Simulation summary

crystal  case  theory  remark  minimum nonbonded F(ads)···Ni(surf) distance [angstrom]  largest C-F bond length change upon adsorption [angstrom]  largest C-H bond length change upon adsorption [angstrom]
CH₂F₂ on an initially clean (010) face of NiSi, orthorhombic Pnma cell, shortest axis b  molecularly adsorbed at 0.89 per nm²  r²SCAN+rVV10  the thin slab distorts; the surface is metastable, as it has a lower form; at best metastable, as a reacted form is lower in r2SCAN+rVV10  2.52  0.015  0.002